compound & space group & case & functional & strain normal to the (0001) plane [%] \\
\hline
LiCaGaAs2 & P3m1 & -3.6% biaxial strain in the (0001) plane & PBEsol & 2.048 \\
Cd$_{2}$ZnSeTe$_{2}$ & #156 & biaxially strained by +0.75% in the (0001) plane & PBEsol & -0.584 \\
ordered ZnS$_{0.625}$Se$_{0.375}$ & #156 & biaxially strained by -1% in the (0001) plane & r2SCAN & 0.613 \\
PdNi & #164 & biaxially strained by -1% in the (0001) plane & PBEsol & 1.028 \\